According to r²SCAN+rVV10, MnCu4Sb2 [R-3m] has a mass density of 8.01 g/cc, an E_hull (compound itself excluded from the hull) of 127 meV atom⁻¹, a cohesive energy of 3.60 eV/atom and an electronic density of states at the Fermi level N(EF) of 0.28 per eV per atom.
According to r²SCAN, HfTl2S3 [C2/m] has a mass density of 7.36 g/cc, an E_hull (compound itself excluded from the hull) of 47 meV atom⁻¹ and a cohesive energy of 4.36 eV/atom.
According to r²SCAN, PbAuZr6 [Pm-3] has a mass density of 9.06 g/cc, an E_hull (compound itself excluded from the hull) of -9 meV atom⁻¹, a cohesive energy of 5.37 eV/atom and an electronic density of states at the Fermi level N(EF) of 0.39 per eV per atom.
According to r²SCAN, TcVBr2Cl4 [C2] has a mass density of 3.65 g/cc, an E_hull (compound itself excluded from the hull) of -17 meV atom⁻¹ and a cohesive energy of 3.52 eV/atom.
According to r²SCAN+rVV10, CaMgP2Se6 [R-3] has a mass density of 3.93 g/cc and a cohesive energy of 3.59 eV/atom.
At the r²SCAN level, Ir2NaSi2 [I4/mmm] (without spin polarization) shows a mass density of 9.48 g/cc, a cohesive energy of 5.60 eV/atom and an electronic density of states at the Fermi level N(EF) of 0.445 per eV per atom.
At the r²SCAN+U level, TcCrSr2O6 [I4/m] shows a mass density of 5.90 g/cc, an E_hull (compound itself excluded from the hull) of -51 meV atom⁻¹ and an electronic density of states at the Fermi level N(EF) of 0.29 per eV per atom.
According to r²SCAN, HfCu3LiS4 [P-43m] has a mass density of 4.83 g/cc, an E_hull (compound itself excluded from the hull) of 50 meV atom⁻¹ and a cohesive energy of 4.44 eV/atom.